Computed values

Formula, Space group, Case, Functional, Remark, Result
AgAsS, Pnma, (011) slab, r²SCAN+rVV10, -, surface energy γ 0.51 J/m²
MgNi2Pd9Te2, P4mm, -, GGA-PBEsol, the magnetic order is undecided, "maximum local magnetic moment 0.88 μ_B; magnetization 0.12 T; absolute DOS spin polarization at E_F 45 %; lowest energy among non-FM spin configurations, referenced to FM 1 meV per magnetic atom"
Pt2TiGe, Pmmn, -, r2SCAN meta-GGA, -, cell volume per atom 16.9 Å^3/atom
BaGeIrO6, P312, -, r2SCAN meta-GGA, -, K_0 106 GPa